the gas-phase reaction NH2CH2CH2NH2 → 2 CH2NH2 was studied in a collision-limit estimate on PBE0-D3(BJ) with Lindemann falloff (remark: not checked against measurements), where its upper bound on the rate constant as log10(k/s⁻¹), 300 °C, 100 Pa N₂ equals -8.0.